Computed values

clean TiN(100), reaction RuO4 → RuO3* + O* at a full inhibitor layer of (dimethylamino)dimethyl(octyl)silane (bound by SiMe2(nOct)(NMe2) → SiC12H28N* + ½ H2; 1.1 per nm²), less one molecule per cell,, supercell area of 1.78 nm²
functional: r²SCAN+rVV10
remark: not checked against measurements; its electronic state is in doubt; other bonds change too
ΔE_rxn (separated reactants → adsorbed products): -9.14 eV

methylated a-SiO₂ representing SiOCH, with surface densities of 2.8 nm⁻² for Si-CH₃ and 1.4 nm⁻² for OH, reaction O-[C3H9Si]* + NiCp2 → O-Ni(C5H5)* + [C3H9Si]C5H5 (NiCp2 = bis(cyclopentadienyl)nickel) at a full inhibitor layer of (dimethylamino)trimethylsilane (bound by SiMe3(NMe2) + H* → SiC3H9* + C2H7N; 0.7 per nm²), supercell area of 1.45 nm²
functional: HSE06-D3(BJ)//r²SCAN+rVV10
remark: not checked against measurements; an unconfirmed saddle; its electronic state is in doubt; one patch of a glass that a learned potential made; the slab may have a lower form
ETS − E(separated reactants): 2.34 eV
activation energy from the adsorbed state: 3.01 eV

HfO₂(1̄11) (monoclinic, hydroxylated, terminal OH 2.3/nm², bridging OH 2.3/nm²), reaction Hf(NMe2)4 → Hf(NMe2)3* + NMe2* (Hf(NMe2)4 = tetrakis(dimethylamido)hafnium) at a full inhibitor layer of (dimethylamino)trimethylsilane (bound by SiMe3(NMe2) + H* → SiC3H9* + C2H7N; 3.1 per nm²), less one molecule per cell,, supercell area of 1.31 nm²
functional: r²SCAN+rVV10
remark: not checked against measurements; other bonds change too; the reference layer relaxed to a lower form
ΔE_rxn (separated reactants → adsorbed products): -0.55 eV

Ru(0001) (clean surface), reaction Hf(NMe2)4 → C8H23HfN4* + H* (by C-H scission; Hf(NMe2)4 = tetrakis(dimethylamido)hafnium) at a full inhibitor layer of p-toluidine (bound by toluidine → C7H8N* + ½ H2; 1.9 per nm²), supercell area of 1.57 nm²
functional: r²SCAN+rVV10
remark: not checked against measurements
ΔE_rxn (separated reactants → adsorbed products): -0.24 eV

Cu(111) (clean surface), reaction Ru(tmm)(CO)3 → Ru(tmm)(CO)2* + CO* (Ru(tmm)(CO)3 = tricarbonyl(trimethylenemethane)ruthenium) at a full inhibitor layer of butyltrihydroxysilane (bound by Si(nBu)(OH)3 → SiC4H11O3* + ½ H2; 5.4 per nm²), supercell area of 1.48 nm²
functional: optB88-vdW//r²SCAN+rVV10
remark: not checked against measurements; a surface atom is drawn up, over an unknown barrier; from a constrained structure, not a true saddle; its electronic state is in doubt; the reference layer relaxed to a lower form
ETS − E(separated reactants): 3.12 eV
activation energy from the adsorbed state: 3.55 eV
ΔETS, inhibited minus uninhibited surface, each at its best site: 3.17 eV

amorphous Al₂O₃ surface with an OH density of 7.2 nm⁻², MoO2Cl2 adsorbed on a full inhibitor layer of butylsilane (bound by SiH3(nBu) + H* → SiC4H11* + H2; 2.7 per nm²), in-plane cell area 1.11 nm², pressure of the gas 10 Pa
functional: transition-state theory on rev-vdW-DF2//r²SCAN+rVV10
remark: not checked against measurements; one patch of a glass that a learned potential made; the slab has a lower form; with estimated vibrations
log10 θeq of the intact molecule at 400 °C, neglecting reactions: -9.3

bare W(110), reaction [C4H9S]* + Mo(PhEt)2 → [C4H9S]Mo(PhEt)* + PhEt (Mo(PhEt)2 = bis(ethylbenzene)molybdenum) at a full inhibitor layer of butanethiol (bound by BuSH → C4H9S* + ½ H2; 6.1 per nm²), 1.48 nm² cell
functional: rev-vdW-DF2//r²SCAN+rVV10
remark: not checked against measurements; from a constrained structure, not a true saddle; its electronic state is in doubt
activation energy from the adsorbed state: 10.08 eV